Compound	System	Theory	Remark	Initial-state contribution to the mean oxygen 1s binding-energy shift from the same atoms in the absence of the defect [eV]
low-density a-InGaZnO4 (ρ = 5.53 g/cm³)	9 non-hydroxyl O atoms (those within 4 Å of the defect) at interstitial H (charge +1; as a hydroxyl; nearest metals In at 2.6 Å, Ga at 2.6 Å, In at 3.0 Å, Ga at 3.0 Å and Zn at 3.5 Å)	r2SCAN meta-GGA	not checked against measurements; a learned potential made the glass; includes a lasting rearrangement of the glass; without the cell's charged background, about 0.2 eV higher per unit of positive charge	-0.15